Computed values

In-Zn-O in the amorphous phase (In:Zn at. ratio 1:3), Zn atom (bonded to 4 O; 2.99 Å from the defect) at interstitial H (charge -1; as a hydroxyl; nearest metals Zn at 2.3 Å, Zn at 2.5 Å, Zn at 2.6 Å, In at 2.7 Å and Zn at 3.0 Å) by HSE06 on r²SCAN geometries (remark: such values missed their lab check; a learned potential made the glass; it may ionize in a larger cell; metals trap two of the electrons, and in HSE06 such forms are almost never as stable as charge +1) -> quadrupole coupling C_Q of ⁶⁷Zn 11.5 MHz
amorphous In-Ga-Zn-O (In:Ga:Zn = 5:1:6), Zn atom (bonded to 4 O; 2.78 Å from the defect) at an O vacancy (charge 0; the missing O was bonded to 1 In, 1 Ga and 2 Zn; nearest metals Ga at 1.7 Å, In at 1.8 Å, Zn at 1.9 Å, Zn at 2.8 Å and Zn at 2.9 Å) by LAK on r²SCAN geometries (remark: such values missed their lab check; a learned potential made the glass) -> quadrupole coupling C_Q of ⁶⁷Zn 26.2 MHz
amorphous InGaZnO4, Zn atom (bonded to 4 O; 3.91 Å from the defect) at an O vacancy holding one H (charge +1; as H on metal; the missing O was bonded to 1 In and 3 Ga; nearest metals Ga at 2.0 Å, Ga at 2.3 Å, Ga at 2.4 Å, In at 2.5 Å and Ga at 3.7 Å) by LAK on r²SCAN geometries (remark: such values missed their lab check; a learned potential made the glass) -> quadrupole coupling C_Q of ⁶⁷Zn 47.2 MHz
amorphous Ga-Zn oxide (Ga:Zn = 1:5), Zn atom (bonded to 4 O; 3.22 Å from the defect) at interstitial H (charge -1; as H on metal; nearest metals Zn at 1.6 Å, Zn at 1.8 Å, Zn at 2.6 Å, Ga at 2.9 Å and Zn at 3.2 Å) by LAK on r²SCAN geometries (remark: such values missed their lab check; a learned potential made the glass; usually not the lowest form at this charge) -> quadrupole coupling C_Q of ⁶⁷Zn -19.4 MHz
amorphous In-Ga-Zn-O (In:Ga:Zn = 1:2:1), Zn atom (bonded to 4 O; 2.70 Å from the defect) at an O vacancy (charge +2; the missing O was bonded to 3 Ga; nearest metals Ga at 2.0 Å, Ga at 2.1 Å, Ga at 2.2 Å, Zn at 2.7 Å and Zn at 3.1 Å) by DFT (r2SCAN) (remark: such values missed their lab check; a learned potential made the glass) -> quadrupole coupling C_Q of ⁶⁷Zn 35.2 MHz, field-gradient asymmetry η 0.38
amorphous In-Ga-Zn oxide (In:Ga:Zn = 2:1:1), Zn atom (bonded to 5 O at 2.00 to 2.27 Å), defect-free, quenched sample 2 by r²SCAN with semicore states (remark: such values missed their lab check; a learned potential made the glass) -> quadrupole coupling C_Q of ⁶⁷Zn -21.3 MHz
Ga-Zn-O in the amorphous phase (Ga:Zn at. ratio 1:2), Zn atom (bonded to 4 O; 3.60 Å from the defect) at interstitial H (charge -1; as a hydroxyl; nearest metals Zn at 2.5 Å, Zn at 2.7 Å, Zn at 2.8 Å, Ga at 2.9 Å and Ga at 3.0 Å) by HSE06 on r²SCAN geometries (remark: such values missed their lab check; a learned potential made the glass; it may ionize in a larger cell; metals trap two of the electrons, and in HSE06 such forms are almost never as stable as charge +1) -> quadrupole coupling C_Q of ⁶⁷Zn 23.9 MHz
amorphous In-Ga-Zn-O (In:Ga:Zn = 4:2:3), Zn atom (bonded to 4 O; 3.67 Å from the defect) at an O vacancy holding two H (charge +2; as one H on metal and a hydroxyl; the missing O was bonded to 3 In; nearest metals In at 2.0 Å, In at 2.2 Å, In at 2.2 Å, Ga at 3.0 Å and Zn at 3.1 Å) by HSE06 on r²SCAN geometries (remark: such values missed their lab check; a learned potential made the glass) -> quadrupole coupling C_Q of ⁶⁷Zn -32.5 MHz